crystal  symmetry  case  measured  theory  remark  result
L21 ScCo₂Sn  -  -1.5% (001) biaxial strain  unstrained ScCo2Sn (Fm-3m): saturation moment per atom 0.255 μB (at 4.2 or 5 K)  MS1  -  net magnetic moment 0.31 μB per atom
hexagonal potassium lanthanum oxide (KLaO₂)  P6₃/mmc  -  -  HSE06+BSE  doubtful  binding energy of the lowest direct exciton 0.667 eV; energy of the lowest bright exciton 4.664 eV; refractive index at 589 nm with excitons 1.986
monoclinic K₂ScSbS₄  P2/m  -  -  optB86b-vdW  -  mean electron effective mass 0.86 electron masses
MgSbTe2Br  C2/m  -  -  DFT-PBEsol  -  formation energy -0.65 eV per atom
orthorhombic Cs₂SnBrI₃  Immm  -  -  DFT-HSE06  -  computed band gap 1.37 eV
hexagonal hafnium niobium nitride (HfNbN₂)  P6̄m2  superlattice, 3/3 stacking  -  DFT-PBEsol  -  volume 10.9 Å³ per atom
orthorhombic magnesium titanium oxide (MgTi₂O₄)  Cmcm  -  -  SOGGA11  -  formation energy -2.44 eV per atom
monoclinic Y₂HfZrN₂O₄  C2  -  -  DFT-PBEsol  -  volume 13.0 Å³ per atom
trigonal titanium tantalum gallium carbide (Ti₃TaGa₂C₂)  P3m1  -  -  DFT-r2SCAN  -  density of states within about 0.2 eV of the Fermi level 0.360 states/eV per atom
tetragonal Cr-Fe-Pt compound CrFePt₂  I4̄m2  -  -  DFT-PBEsol  -  formation energy -0.20 eV per atom
tetragonal barium lutetium arsenide (BaLu₂As₂)  I4/mmm  -  -  OFR2  -  formation energy -1.04 eV per atom
cubic cesium palladium hydride (CsPd₂H)  Fd3̄m  -  -  DFT-r2SCAN  doubtful  hole mass (harmonic mean over directions) 0.731 m_e